With r2SCAN shifted to the HSE06 gap, we obtain for barium molybdate (Pnma, no. 62) a refractive index n (λ → ∞) of 1.92, an ε∞ of 3.67, a refractive index at 589 nm of 1.95, a double refraction at long wavelengths of 0.022, a double refraction for 589 nm light of 0.024 and an Abbe number (νd) of 35.
Calculations on Al2Ge2O7 (C2/m) with r2SCAN yield an effective mass of electrons of 0.37 m_e.
Calculations on C8H20Cl2CoN4O4 (P-1, no. 2) with r2SCAN+rVV10 yield a μ_0M_s of 0.094 T.
Calculations on Pd3Se (Immm) with r2SCAN yield a palladium 4d occupation number per atom of 9.3, a DOS-weighted average of E − EF over occupied Pd 4d states of -2.56 eV, a selenium 4p occupation number per atom of 4.1 and a DOS-weighted average of E − EF over occupied Se 4p states of -5.34 eV.
Calculations on La6Ge3TeS2 (C2/m, no. 12) with r2SCAN+rVV10 yield a first-neighbor distance r(La–Ge) of 3.00 Å, a first-neighbor distance r(La–S) of 3.06 Å and a first-neighbor distance r(La–Te) of 3.20 Å.
With r2SCAN, we obtain for Mg2Ni3Si5 (Cmc21) a DOS at EF of 0.25 per eV per atom.
With r2SCAN, we obtain for double perovskite Sr2InIrO6 a magnetization M of 0.00 μB per atom.
With r2SCAN, we obtain for HoMn6Ge6 (P6/mmm) a maximum sphere-projected spin moment ms without 4f moments of 2.45 μ_B and an energy of the lowest competing magnetic order relative to the lowest altermagnetic order of -177 meV per magnetic atom.